Calculated properties

ordered FeGe₀.₂Si₀.₈ [P2₁2₁2₁]
functional: r²SCAN
remark: the magnetic order is undecided
maximum local moment m_max: 1.80 μB
energy of the lowest non-ferromagnetic order relative to the ferromagnetic state: -1 meV per magnetic atom

LaGa₂P₃ [P-1], spin-unpolarized
functional: r2SCAN+rVV10
formation energy: -0.8 eV/atom

Fe₁₁Co₂Rh₃ [Pm-3m], double counting: fixed, bands: r2scan, kelvin: 600
functional: r2SCAN+DMFT at 600 K with a fixed double counting
relative DMFT spectral weight of the magnetic ions at the poorer gap edge (taken as 0 for no gap or a gap set by a wide band): 0.00 %
mean persistent Fe moment (DMFT): 2.24 μB

ZnSnSiO₅ [P-1]
functional: r2SCAN+rVV10
average volume per atom: 11 Å³/atom

NiPd₁₁Tl₄H₃ [Pmmm], double counting: fixed, bands: r2scan, kelvin: 600
functional: r2SCAN+DMFT at 600 K with a fixed double counting, paramagnetic
E_g (DMFT, paramagnetic): 0.0 eV

BaHgSnTe₄ [P4/nbm]
functional: r2SCAN+rVV10
total magnetic moment per atom: 0.0 μB/atom

Mg3NiO4 [Pm-3m]
functional: r2SCAN+U
theoretical smallest direct gap: 4.30 eV

Mg2ZrAu [P42/mmc]
functional: r²SCAN
average volume per atom: 20 Å³/atom

YTe₂ [P4/nmm]
functional: r2SCAN+rVV10
average volume per atom: 29 Å³/atom

GeSi₂Te₅ [P2₁/c]
functional: r2SCAN+rVV10
average volume per atom: 32 Å³/atom

CdFe2Te4 [Pc]
functional: HSE06
theoretical smallest direct gap: 1.29 eV
bandgap calculated with spin–orbit coupling (SOC): 1.02 eV

Ni9Ge [P4/mmm]
functional: r²SCAN
modulus of rigidity: 101 GPa
Young's modulus E: 261 GPa

SrLa₂MnO₆ [Cmcm]
functional: HSE06
theoretical bandgap: 2.8 eV

Ti₅C₂S [Cmcm]
functional: r²SCAN
calculated density: 4.71 g/cm³
energy relative to competing phases: 2 meV/atom
cohesive energy: 6.22 eV/atom
total density of states (TDOS) at E_F: 0.49 per eV per atom

Y₃InN₄ [P2/c]
functional: r²SCAN
calculated density: 6.41 g/cm³
energy relative to competing phases: 55 meV/atom
cohesive energy: 5.68 eV/atom

HgTeS₃ [P2₁/c]
functional: r²SCAN
incompressibility: 21 GPa